DFT results

α-cristobalite SiO₂(101) surface with 4.9 single silanol groups per nm², band of the Hf-N stretch of N bonded to two C and Hf (mixed with the rock of CH3 bonded to C; one mode per cell) at the reacting site before the step O-Hf(NEtMe)(OH)2* + H2O → O-Hf(OH)3* + HNEtMe (earlier: Hf(NEtMe)4 binds at O-H and loses NEtMe as HNEtMe, then H2O replaces the grafted group's NEtMe with OH, releasing HNEtMe (twice)), computational cell 1.6 nm² in area; rev-vdW-DF2 (remark: such values missed their lab check in r2SCAN+rVV10; less sure, as it couples to atoms that were held); ν̃_harm: 557 cm^-1